Relaxed structures from a DFT study of Si on As's site next to a vacancy of Ga in GaAs (F-43m)

They can include metastable forms and reference structures, such as a clean host or a free molecule. Learned potentials proposed many of the starting structures, and made any amorphous part.

A periodic cell (As127Ga127Si, charge -3, net moment 1 μB), relaxed in HSE06:
255
Lattice="-11.3671 11.3671 11.3671 11.3671 -11.3671 11.3671 11.3671 11.3671 -11.3671" pbc="T T T"
Ga 11.379 11.348 -11.348
As 12.78 9.923 -9.923
As 9.945 12.774 -9.939
Ga 8.553 11.327 -8.497
Ga 11.464 8.425 -8.425
As 7.156 7.09 -7.09
As 9.961 9.894 -7.09
As 7.111 12.774 -7.105
As 12.654 6.917 -6.918
Ga 14.146 8.456 -5.771
Ga 5.725 5.68 -5.68
Ga 17.012 5.684 -5.684
Ga 5.702 11.349 -5.671
Ga 11.37 11.325 -5.68
Ga 8.527 14.197 -5.68
Ga 5.682 17.048 -5.685
Ga 8.624 8.426 -5.586
As 10.132 6.918 -4.396
As 7.146 4.268 -4.267
Si 12.725 4.325 -4.325
As 18.456 4.264 -4.264
As 4.276 7.103 -4.265
As 7.127 9.923 -4.27
As 12.783 9.904 -4.268
As 4.267 12.783 -4.262
As 9.947 12.774 -4.265
As 7.104 15.627 -4.262
Ga 5.715 2.865 -2.865
Ga 11.374 2.934 -2.934
Ga 14.116 5.676 -2.934
Ga 8.594 5.771 -2.904
Ga 11.279 8.457 -2.904
Ga 17.016 2.846 -2.845
Ga 2.852 5.687 -2.846
Ga 5.695 8.532 -2.837
Ga 2.838 11.374 -2.833
Ga 8.518 11.355 -2.837
Ga 5.677 14.212 -2.833
Ga 2.837 17.055 -2.831
As 12.756 1.453 -1.453
As 15.598 4.294 -1.453
As 1.421 1.416 -1.416
As 7.11 1.427 -1.427
As 18.46 1.424 -1.424
As 4.271 4.263 -1.427
As 9.924 4.273 -1.437
As 7.108 7.102 -1.427
As 12.777 7.126 -1.437
As 4.26 9.949 -1.419
As 9.948 9.942 -1.428
As 1.42 12.794 -1.412
As 7.101 12.79 -1.419
As 4.256 15.631 -1.412
As 1.418 18.47 -1.407
Ga 5.691 0.01 -0.01
Ga 11.382 0.017 -0.017
Ga 17.059 -0.009 0.009
Ga 2.85 2.845 -0.006
Ga 14.205 2.846 -0.034
Ga 19.89 2.829 0.005
Ga 8.534 2.862 -0.014
Ga -0.002 5.681 -0.001
Ga 5.69 5.694 -0.007
Ga 11.366 5.684 -0.038
Ga 17.034 5.668 -0.016
Ga 2.837 8.528 0
Ga 8.518 8.532 -0.011
Ga 14.188 8.516 -0.014
Ga 5.674 11.377 0.008
Ga 11.356 11.36 -0.007
Ga 2.818 14.232 0.031
Ga 0.003 17.047 0.042
As 7.107 -1.417 1.417
As 12.79 -1.418 1.418
As 18.481 -1.431 1.431
As 4.264 1.423 1.418
As 9.947 1.425 1.413
As 15.626 1.424 1.41
As 1.421 4.26 1.421
As 7.101 4.265 1.421
As 12.786 4.264 1.406
As 18.468 4.26 1.418
As -1.423 7.104 1.421
As 4.26 7.106 1.422
As 9.946 7.104 1.409
As 15.625 7.103 1.413
As 1.418 9.946 1.418
As 7.1 9.95 1.424
As -1.419 12.795 1.425
As 4.256 12.794 1.427
As 4.256 18.469 1.425
As 1.416 15.635 1.463
As -1.406 18.457 1.473
Ga 5.672 -2.835 2.835
Ga 11.372 -2.84 2.84
Ga 2.846 -0.012 2.835
Ga 8.53 0.006 2.834
Ga 14.221 -0.005 2.84
Ga 0.003 2.829 2.844
Ga 5.683 2.846 2.839
Ga 11.373 2.844 2.83
Ga 17.055 2.829 2.84
Ga 2.839 5.687 2.843
Ga 8.527 5.69 2.833
Ga 14.206 5.677 2.83
Ga -0.007 8.534 2.844
Ga 5.677 8.533 2.847
Ga 11.36 8.523 2.833
Ga 8.517 11.373 2.847
Ga 17.09 -2.87 2.87
Ga 2.821 11.381 2.851
Ga 5.669 14.229 2.851
Ga -0.088 14.272 2.91
Ga -2.743 16.953 2.941
Ga 2.779 17.138 2.91
As 1.41 12.804 4.241
As 4.246 15.64 4.241
As 7.092 -4.263 4.263
As 12.792 -4.263 4.263
As 4.255 -1.425 4.265
As 9.946 -1.421 4.261
As 15.643 -1.428 4.262
As 1.418 1.407 4.264
As 7.105 1.423 4.261
As 12.792 1.42 4.259
As -1.421 4.258 4.264
As 4.259 4.262 4.266
As 9.948 4.264 4.258
As 15.631 4.258 4.259
As -4.263 7.104 4.261
As 1.419 7.109 4.265
As 7.104 7.106 4.263
As 12.786 7.102 4.258
As 9.944 9.946 4.263
As -1.421 9.958 4.263
As 4.258 9.954 4.264
As -4.259 12.795 4.265
As 7.096 12.792 4.264
As -1.235 15.763 4.449
Ga -2.774 14.271 5.596
Ga 11.367 -5.684 5.684
Ga 8.516 -2.844 5.677
Ga 14.221 -2.844 5.687
Ga 5.676 -0.007 5.673
Ga 11.369 0.001 5.682
Ga 2.837 2.831 5.68
Ga 8.526 2.844 5.68
Ga 14.212 2.839 5.686
Ga 0 5.683 5.684
Ga 5.682 5.685 5.686
Ga 11.367 5.683 5.684
Ga -2.84 8.534 5.677
Ga 2.839 8.537 5.69
Ga 8.523 8.527 5.689
Ga 14.206 8.524 5.68
Ga -0.001 11.405 5.683
Ga 5.667 11.384 5.699
Ga 8.513 14.211 5.69
Ga 2.749 14.301 5.691
As 12.791 -7.105 7.105
As 9.941 -4.265 7.103
As 4.246 -4.241 7.094
As 7.104 -1.418 7.102
As 12.79 -1.421 7.105
As 4.256 1.412 7.104
As 9.949 1.424 7.105
As 1.421 4.259 7.105
As 7.104 4.262 7.107
As 12.788 4.262 7.108
As -1.419 7.109 7.103
As 4.264 7.108 7.109
As 9.946 7.104 7.109
As 15.626 7.101 7.105
As -4.266 9.946 7.102
As 7.101 9.949 7.107
As 1.419 9.961 7.103
As -7.096 12.794 7.104
As -1.443 12.804 7.094
As 4.23 12.82 7.073
As 9.942 12.787 7.109
Ga 11.369 -8.529 8.529
Ga 8.513 -5.69 8.523
Ga 5.669 -2.851 8.505
Ga 11.363 -2.843 8.523
Ga 2.818 -0.031 8.502
Ga 8.522 0 8.521
Ga -0.004 2.831 8.521
Ga 5.676 2.833 8.522
Ga 11.363 2.846 8.536
Ga -2.841 5.687 8.523
Ga 2.844 5.681 8.529
Ga 8.527 5.68 8.538
Ga -5.684 8.528 8.521
Ga 0.006 8.537 8.523
Ga 5.688 8.527 8.538
Ga 11.37 8.523 8.538
Ga -8.517 11.374 8.522
Ga -2.833 11.381 8.505
Ga 2.838 11.402 8.522
Ga 8.523 11.362 8.538
As 9.942 -7.109 9.948
As 7.096 -4.264 9.942
As 12.788 -4.266 9.943
As 4.256 -1.427 9.94
As 9.944 -1.422 9.945
As 1.42 1.412 9.94
As 7.101 1.419 9.944
As -1.418 4.262 9.943
As -4.262 7.106 9.945
As 1.425 7.108 9.948
As -7.103 9.949 9.944
As -1.42 9.954 9.942
As 4.259 9.957 9.943
As 4.267 4.262 9.951
As 9.947 4.265 9.96
As 7.111 7.105 9.96
As 9.945 9.939 9.96
Ga 8.517 -2.847 11.361
Ga 5.674 -0.008 11.358
Ga 11.356 0.007 11.374
Ga -2.845 2.846 11.368
Ga 2.838 2.833 11.361
Ga 8.518 2.837 11.379
Ga -5.691 5.695 11.374
Ga 0.002 5.685 11.367
Ga 5.702 5.671 11.386
Ga -8.521 8.532 11.379
Ga -2.837 8.533 11.361
Ga 2.854 8.527 11.372
Ga 8.553 8.497 11.407
As 1.418 -1.418 12.788
As 7.1 -1.424 12.784
As -1.423 1.423 12.789
As 4.26 1.419 12.785
As -4.263 4.265 12.785
As 1.423 4.262 12.788
As 7.127 4.27 12.811
As -1.421 7.106 12.788
As 4.276 7.105 12.795
Ga 8.523 -5.689 14.207
Ga 5.677 -2.847 14.201
Ga 2.837 0 14.206
Ga 8.518 0.011 14.202
Ga -0.004 2.844 14.21
Ga 5.695 2.837 14.202
Ga -2.851 5.69 14.211
Ga 2.854 5.68 14.211
As 4.26 -1.422 15.629
As 1.421 1.424 15.633
As -1.426 4.264 15.632
As 4.276 4.265 15.631
Ga 5.69 0.007 17.04
Ga 2.852 2.847 17.047
Ga -0.002 0.001 17.053
As 1.421 -1.421 18.474

A periodic cell (As127Ga127Si, charge -2), relaxed in DD-r2SCAN (8.6% exact exchange):
255
Lattice="-11.3151 11.3151 11.3151 11.3151 -11.3151 11.3151 11.3151 11.3151 -11.3151" pbc="T T T"
Ga 11.324 11.291 -11.29
As 12.721 9.867 -9.867
As 9.897 12.714 -9.892
Ga 8.514 11.274 -8.458
Ga 11.404 8.377 -8.377
As 7.126 7.052 -7.051
As 9.92 9.846 -7.051
As 7.079 12.714 -7.075
As 12.634 6.882 -6.882
Ga 5.691 5.653 -5.652
Ga 16.946 5.658 -5.658
Ga 14.09 8.44 -5.746
Ga 11.319 11.281 -5.652
Ga 8.487 14.134 -5.656
Ga 5.657 16.971 -5.657
Ga 8.595 8.377 -5.568
Ga 5.681 11.291 -5.648
As 10.09 6.882 -4.337
As 7.105 9.867 -4.251
As 7.107 4.246 -4.246
Si 12.794 4.178 -4.178
As 18.379 4.247 -4.246
As 4.254 7.071 -4.247
As 12.726 9.865 -4.246
As 4.252 12.72 -4.245
As 9.901 12.718 -4.247
As 7.071 15.555 -4.243
Ga 11.238 2.891 -2.891
Ga 8.532 5.746 -2.881
Ga 14.08 5.733 -2.892
Ga 11.226 8.44 -2.881
Ga 5.681 2.849 -2.849
Ga 16.948 2.839 -2.839
Ga 2.837 5.661 -2.834
Ga 5.666 8.493 -2.827
Ga 2.826 11.321 -2.823
Ga 8.479 11.306 -2.827
Ga 5.651 14.146 -2.823
Ga 2.823 16.976 -2.82
As 12.702 1.455 -1.455
As 15.517 4.27 -1.455
As 1.412 1.404 -1.404
As 7.071 1.418 -1.418
As 18.372 1.419 -1.419
As 4.248 4.243 -1.42
As 9.858 4.264 -1.413
As 7.067 7.073 -1.414
As 12.708 7.114 -1.413
As 4.241 9.903 -1.415
As 9.899 9.905 -1.414
As 1.413 12.735 -1.409
As 7.069 12.732 -1.415
As 4.237 15.559 -1.409
As 1.41 18.386 -1.403
Ga 5.659 0.006 -0.006
Ga 11.314 0.019 -0.019
Ga 16.979 -0.007 0.008
Ga 2.834 2.831 -0.006
Ga 8.481 2.84 -0.003
Ga 14.133 2.839 -0.024
Ga 19.799 2.818 0.004
Ga 0 5.656 0
Ga 5.658 5.666 -0.004
Ga 11.314 5.658 -0.026
Ga 16.953 5.658 -0.019
Ga 2.826 8.486 -0.003
Ga 8.478 8.494 -0.01
Ga 14.132 8.491 -0.003
Ga 5.651 11.322 0.003
Ga 11.306 11.314 -0.004
Ga 2.808 14.164 0.024
Ga 0.004 16.968 0.035
As 7.074 -1.411 1.411
As 12.731 -1.403 1.404
As 18.396 -1.424 1.424
As 4.241 1.416 1.412
As 9.899 1.42 1.411
As 15.553 1.419 1.4
As 1.413 4.24 1.415
As 7.063 4.247 1.419
As 12.725 4.247 1.407
As 18.375 4.241 1.404
As 4.238 7.073 1.417
As 9.899 7.073 1.404
As 15.552 7.073 1.411
As 1.41 9.897 1.406
As 7.068 9.904 1.417
As 4.239 12.733 1.414
As 1.411 15.561 1.451
As -1.395 18.367 1.469
Ga 5.647 -2.821 2.821
Ga 11.317 -2.823 2.824
Ga 2.83 -0.009 2.823
Ga 8.488 0.003 2.825
Ga 14.154 -0.004 2.827
Ga 0.001 2.819 2.831
Ga 5.654 2.831 2.829
Ga 11.319 2.829 2.824
Ga 16.976 2.818 2.827
Ga 2.825 5.659 2.83
Ga 8.488 5.662 2.822
Ga 14.143 5.653 2.824
Ga -0.005 8.493 2.831
Ga 5.654 8.491 2.831
Ga 11.31 8.484 2.822
Ga 2.817 11.318 2.824
Ga 8.481 11.318 2.831
Ga 5.654 14.155 2.824
Ga 17.013 -2.857 2.857
Ga -0.089 14.197 2.875
Ga -2.72 16.883 2.938
Ga 2.775 17.061 2.875
As 7.061 -4.242 4.242
As 12.733 -4.24 4.24
As 4.242 -1.41 4.242
As 9.9 -1.414 4.242
As 15.573 -1.423 4.241
As 1.41 1.403 4.244
As 7.073 1.419 4.242
As 12.734 1.412 4.241
As -1.418 4.239 4.24
As 4.238 4.243 4.247
As 9.902 4.245 4.241
As 15.56 4.238 4.241
As 1.412 7.075 4.245
As 7.071 7.073 4.244
As 12.727 7.07 4.241
As -1.416 9.911 4.242
As 4.237 9.904 4.242
As 9.899 9.901 4.244
As 1.393 12.729 4.201
As 7.068 12.735 4.242
As 4.243 15.579 4.201
As -1.225 15.653 4.433
Ga 5.653 -0.001 5.649
Ga -2.783 14.197 5.57
Ga 2.765 14.206 5.582
Ga 11.316 -5.657 5.657
Ga 8.479 -2.831 5.653
Ga 14.153 -2.83 5.659
Ga 11.316 0 5.658
Ga 2.823 2.82 5.654
Ga 8.487 2.832 5.656
Ga 14.149 2.823 5.661
Ga -0.001 5.656 5.657
Ga 5.657 5.657 5.659
Ga 11.314 5.658 5.659
Ga -2.827 8.493 5.653
Ga 2.827 8.491 5.662
Ga 8.48 8.492 5.66
Ga 14.14 8.485 5.656
Ga -0.001 11.341 5.657
Ga 5.638 11.334 5.657
Ga 8.481 14.144 5.663
As 4.202 12.77 7.046
As 12.731 -7.073 7.073
As 4.243 -4.201 7.052
As 9.897 -4.245 7.07
As 7.075 -1.406 7.069
As 12.732 -1.414 7.072
As 4.237 1.409 7.072
As 9.904 1.419 7.072
As 1.415 4.241 7.073
As 7.071 4.244 7.075
As 12.73 4.242 7.074
As -1.413 7.075 7.07
As 4.245 7.074 7.077
As 9.897 7.075 7.076
As 15.553 7.068 7.072
As -4.252 9.897 7.069
As 1.41 9.908 7.069
As 7.06 9.912 7.074
As -7.067 12.735 7.072
As -1.457 12.729 7.052
As 9.898 12.727 7.077
Ga 11.318 -8.492 8.492
Ga 8.481 -5.662 8.486
Ga 5.654 -2.824 8.475
Ga 11.313 -2.83 8.484
Ga 2.808 -0.024 8.466
Ga 8.486 0.003 8.484
Ga -0.004 2.82 8.481
Ga 5.651 2.823 8.484
Ga 11.311 2.834 8.495
Ga -2.828 5.659 8.484
Ga 2.833 5.654 8.492
Ga 8.487 5.656 8.497
Ga -5.661 8.486 8.484
Ga 0.004 8.491 8.486
Ga 5.661 8.488 8.497
Ga 11.316 8.485 8.497
Ga -8.481 11.321 8.484
Ga -2.834 11.318 8.475
Ga 2.818 11.339 8.476
Ga 8.484 11.311 8.497
As 9.898 -7.077 9.903
As 7.068 -4.242 9.895
As 12.729 -4.247 9.896
As 4.239 -1.414 9.897
As 9.899 -1.416 9.897
As 1.413 1.409 9.895
As 7.069 1.416 9.899
As -1.411 4.243 9.896
As 4.253 4.245 9.911
As 9.901 4.247 9.912
As -4.242 7.073 9.897
As 1.419 7.074 9.903
As 7.079 7.075 9.916
As -7.074 9.903 9.899
As -1.416 9.904 9.896
As 4.238 9.915 9.896
As 9.897 9.893 9.916
Ga 8.481 -2.831 11.312
Ga 5.651 -0.002 11.309
Ga 11.306 0.004 11.316
Ga -2.829 2.831 11.312
Ga 2.826 2.823 11.309
Ga 8.479 2.827 11.324
Ga 5.681 5.648 11.34
Ga -5.662 5.666 11.316
Ga 0.001 5.657 11.315
Ga -8.485 8.492 11.325
Ga -2.827 8.491 11.312
Ga 2.839 8.488 11.319
Ga 8.514 8.458 11.357
As 9.899 -4.244 12.729
As 1.41 -1.406 12.734
As 7.068 -1.417 12.726
As -1.416 1.419 12.732
As 4.24 1.416 12.727
As 9.899 1.415 12.725
As -4.24 4.247 12.722
As 1.417 4.244 12.73
As -7.073 7.073 12.725
As -1.415 7.073 12.729
As 4.258 7.075 12.738
As 7.105 4.251 12.763
Ga 8.48 -5.66 14.139
Ga 5.654 -2.831 14.14
Ga 2.826 0.003 14.144
Ga 8.478 0.01 14.136
Ga -0.002 2.832 14.145
Ga 5.666 2.827 14.138
Ga -2.836 5.662 14.146
Ga 2.838 5.656 14.146
As 7.071 -4.244 15.557
As 4.238 -1.416 15.557
As 1.414 1.419 15.562
As 7.067 1.415 15.557
As -1.418 4.245 15.56
As 4.254 4.247 15.56
Ga 0 0 16.974
Ga 5.658 0.004 16.964
Ga 2.837 2.834 16.969
As 1.413 -1.414 18.39

A periodic cell (As127Ga127Si, charge -3, net moment 1 μB), relaxed in DD-r2SCAN (8.6% exact exchange):
255
Lattice="-11.3151 11.3151 11.3151 11.3151 -11.3151 11.3151 11.3151 11.3151 -11.3151" pbc="T T T"
Ga 11.327 11.298 -11.298
As 12.722 9.879 -9.879
As 9.899 12.716 -9.894
Ga 8.514 11.276 -8.458
Ga 11.41 8.39 -8.39
As 7.122 7.058 -7.057
As 9.914 9.85 -7.057
As 7.078 12.716 -7.073
As 12.604 6.896 -6.896
Ga 5.697 5.655 -5.655
Ga 16.934 5.659 -5.658
Ga 14.083 8.421 -5.744
Ga 11.317 11.275 -5.655
Ga 8.488 14.132 -5.654
Ga 8.582 8.39 -5.561
Ga 5.674 11.298 -5.645
As 10.076 6.896 -4.368
Si 12.68 4.292 -4.292
As 7.112 4.248 -4.248
As 18.371 4.245 -4.245
As 4.256 7.071 -4.245
As 7.093 9.879 -4.25
As 12.724 9.86 -4.248
As 4.247 12.725 -4.243
As 9.901 12.716 -4.245
As 7.071 15.556 -4.243
Ga 5.688 2.852 -2.851
Ga 11.322 2.918 -2.918
Ga 14.054 5.65 -2.918
Ga 8.551 5.744 -2.888
Ga 11.228 8.421 -2.888
Ga 16.938 2.833 -2.832
Ga 2.839 5.662 -2.833
Ga 5.668 8.493 -2.824
Ga 2.824 11.322 -2.82
Ga 8.479 11.304 -2.824
Ga 5.65 14.148 -2.82
Ga 2.823 16.977 -2.818
As 1.414 1.41 -1.41
As 7.077 1.421 -1.42
As 12.698 1.444 -1.444
As 18.375 1.418 -1.418
As 4.251 4.244 -1.42
As 9.878 4.253 -1.43
As 15.528 4.274 -1.444
As 7.074 7.07 -1.419
As 12.719 7.094 -1.43
As 4.24 9.904 -1.413
As 9.902 9.898 -1.419
As 1.413 12.736 -1.405
As 7.068 12.732 -1.413
As 4.236 15.559 -1.405
As 1.411 18.386 -1.401
Ga 5.665 0.01 -0.009
Ga 11.33 0.015 -0.015
Ga 16.981 -0.009 0.009
Ga 2.836 2.833 -0.007
Ga 8.495 2.849 -0.014
Ga 14.139 2.833 -0.034
Ga 19.799 2.816 0.005
Ga 16.957 5.642 -0.015
Ga 5.663 5.669 -0.006
Ga 11.313 5.659 -0.038
Ga 2.824 8.489 0
Ga 8.479 8.493 -0.01
Ga 14.123 8.477 -0.014
Ga 5.647 11.325 0.008
Ga 11.303 11.309 -0.006
Ga 2.805 14.167 0.031
Ga 0.002 16.97 0.041
As 7.074 -1.41 1.411
As 12.731 -1.412 1.413
As 18.396 -1.424 1.424
As 4.244 1.417 1.412
As 9.901 1.418 1.407
As 15.554 1.418 1.404
As 1.414 4.241 1.415
As 7.068 4.246 1.415
As 12.727 4.245 1.4
As 18.384 4.241 1.413
As -1.416 7.072 1.414
As 4.24 7.073 1.416
As 9.9 7.072 1.403
As 15.554 7.071 1.407
As 1.411 9.9 1.411
As 7.067 9.905 1.418
As -1.413 12.735 1.417
As 4.236 12.736 1.42
As 4.238 18.385 1.417
As 1.409 15.563 1.456
As -1.401 18.373 1.465
Ga 5.646 -2.822 2.822
Ga 11.32 -2.828 2.828
Ga 2.833 -0.011 2.822
Ga 8.491 0.006 2.821
Ga 14.156 -0.004 2.827
Ga 0.003 2.817 2.831
Ga 5.657 2.833 2.826
Ga 11.321 2.831 2.817
Ga 16.976 2.816 2.827
Ga 2.825 5.661 2.831
Ga 8.488 5.664 2.82
Ga 14.14 5.651 2.817
Ga -0.007 8.495 2.831
Ga 5.651 8.494 2.834
Ga 11.308 8.484 2.82
Ga 2.808 11.329 2.838
Ga 8.478 11.321 2.834
Ga 5.643 14.164 2.838
Ga 17.011 -2.857 2.857
Ga -0.087 14.204 2.894
Ga -2.733 16.877 2.925
Ga 2.768 17.059 2.894
As 7.059 -4.243 4.243
As 12.733 -4.244 4.244
As 4.237 -1.417 4.245
As 9.9 -1.414 4.242
As 15.571 -1.421 4.242
As 1.411 1.401 4.245
As 7.073 1.417 4.242
As 12.733 1.413 4.24
As -1.414 4.239 4.244
As 4.239 4.243 4.246
As 9.902 4.245 4.239
As 15.559 4.239 4.24
As -4.244 7.072 4.242
As 1.412 7.077 4.246
As 7.071 7.073 4.244
As 12.727 7.069 4.239
As -1.415 9.913 4.243
As 4.239 9.908 4.245
As 9.899 9.901 4.244
As -4.241 12.735 4.245
As 1.404 12.745 4.222
As 7.064 12.733 4.245
As 4.227 15.568 4.222
As -1.239 15.683 4.419
Ga 5.651 -0.006 5.647
Ga -2.764 14.204 5.572
Ga 11.315 -5.658 5.658
Ga 8.477 -2.831 5.651
Ga 14.155 -2.831 5.661
Ga 11.317 0.001 5.656
Ga 2.823 2.818 5.654
Ga 8.487 2.831 5.654
Ga 14.146 2.826 5.66
Ga 0 5.657 5.658
Ga 5.656 5.659 5.66
Ga 11.315 5.657 5.658
Ga 16.971 5.655 5.656
Ga -2.827 8.495 5.651
Ga 2.825 8.498 5.664
Ga 8.485 8.487 5.663
Ga 14.141 8.485 5.654
Ga 5.641 11.33 5.673
Ga -0.002 11.353 5.657
Ga 8.474 14.147 5.664
Ga 2.739 14.233 5.666
As 4.213 12.759 7.041
As 12.732 -7.072 7.073
As 4.227 -4.221 7.062
As 9.895 -4.246 7.071
As 7.072 -1.411 7.069
As 12.731 -1.414 7.072
As 4.236 1.406 7.071
As 9.903 1.418 7.072
As 1.414 4.24 7.073
As 7.071 4.243 7.075
As 12.729 4.243 7.075
As -1.413 7.077 7.071
As 4.244 7.076 7.076
As 9.901 7.071 7.077
As 15.554 7.069 7.072
As -4.247 9.9 7.069
As 1.412 9.916 7.07
As 7.069 9.903 7.075
As -7.064 12.736 7.071
As -1.437 12.745 7.062
As 9.896 12.728 7.076
Ga 11.317 -8.489 8.489
Ga 8.474 -5.664 8.484
Ga 5.643 -2.838 8.466
Ga 11.311 -2.83 8.484
Ga 2.805 -0.031 8.464
Ga 8.483 0 8.482
Ga -0.005 2.818 8.482
Ga 5.65 2.821 8.483
Ga 11.31 2.834 8.497
Ga -2.828 5.661 8.484
Ga 2.831 5.655 8.489
Ga 8.488 5.654 8.498
Ga -5.658 8.489 8.482
Ga 0.006 8.498 8.484
Ga 5.661 8.488 8.499
Ga 11.318 8.484 8.498
Ga -8.479 11.322 8.483
Ga -2.82 11.329 8.466
Ga 2.824 11.349 8.483
Ga 8.484 11.311 8.499
As 9.896 -7.076 9.902
As 7.064 -4.245 9.897
As 12.729 -4.246 9.897
As 4.236 -1.42 9.895
As 9.899 -1.416 9.898
As 1.413 1.406 9.895
As 7.068 1.413 9.898
As -1.412 4.243 9.897
As 4.247 4.243 9.905
As 9.901 4.246 9.914
As -4.242 7.073 9.898
As 1.418 7.076 9.902
As 7.078 7.073 9.914
As -7.071 9.904 9.898
As -1.414 9.908 9.897
As 4.239 9.912 9.897
As 9.899 9.894 9.914
Ga 11.313 -5.66 11.315
Ga 8.478 -2.834 11.309
Ga 5.647 -0.008 11.306
Ga 11.303 0.006 11.321
Ga -2.832 2.833 11.316
Ga 2.824 2.821 11.309
Ga 8.479 2.824 11.327
Ga 5.674 5.645 11.333
Ga -5.664 5.669 11.321
Ga 0.001 5.659 11.315
Ga -8.482 8.493 11.327
Ga -2.824 8.494 11.309
Ga 2.841 8.488 11.32
Ga 8.514 8.458 11.354
As 1.411 -1.411 12.73
As 7.067 -1.417 12.726
As -1.417 1.417 12.731
As 4.24 1.413 12.727
As -4.243 4.246 12.726
As 1.416 4.243 12.73
As -1.415 7.073 12.729
As 4.256 7.073 12.736
As 7.093 4.25 12.751
Ga 8.485 -5.663 14.143
Ga 5.651 -2.834 14.136
Ga 2.824 0 14.141
Ga 8.479 0.01 14.137
Ga -0.004 2.831 14.146
Ga 5.668 2.824 14.137
Ga -2.838 5.664 14.146
Ga 2.84 5.654 14.146
As 4.24 -1.416 15.557
As 1.414 1.418 15.561
As -1.42 4.245 15.561
As 4.256 4.246 15.56
Ga -0.002 0.001 16.975
Ga 5.663 0.006 16.962
Ga 2.839 2.834 16.969
As 1.414 -1.414 18.39
